First-principles data

- HfRh4Al3 (R-3m): r²SCAN modulus of rigidity (G) 48.2 GPa, Young's modulus 134 GPa, ν 0.39, mass density 9.74 g cm⁻³, bulk modulus under hydrostatic loading 207 GPa, universal anisotropy index (5G_V/G_R + K_V/K_R − 6) 4.8
- Sr2ZnSi2O7 (P-421m): r²SCAN size of the Zn NMR quadrupolar coupling C_Q 11.4 MHz, highest-frequency Zn NQR line 3.41 MHz, silicon electric field gradient (V_zz) 3.56 ×10²¹ V/m², EFG asymmetry parameter η at the Si site 0.81
- Ca2FeAlAsO3 (P4/nmm): HSE computed band gap 0.00 eV; vs experiment: band gap = 0 eV (42622 type, a metal, no gap)
- LaPd5Sn2 (Immm): r²SCAN cell volume per atom 19.8 Å3/atom